DFT results

vdW-DF run on rhombohedral SnZnF6 (R-3) finished: calculated minimum direct energy gap = 3.745 eV